First-principles data

Task: estimate the r²SCAN+D3(BJ) result for Mo₃S₄SeTe (Cm, monoclinic) (under 2 GPa pressure) (remark: without LO-TO splitting).
Answer: top zone-centre optical mode 447 cm⁻¹

Q: What does PBE0+SOC give for Ba₂AgAuO₄ (C2/m, monoclinic)?
A: The calculated energy band gap is 2.80 eV.

Q: What does PET-OMAD-S (machine-learned potential) give for CdHfO3 (R-3) (+1.6% biaxial strain in the (10-10) plane)?
A: The minimum optical phonon frequency ω_min at the Γ point (imaginary modes negative) is 93.82 cm⁻¹.

Task: estimate the SCAN result for SrIrZn₂ (R3m, rhombohedral) (remark: doubtful: it includes the strain energy of another functional's geometry).
Answer: enthalpy of formation -0.35 eV atom⁻¹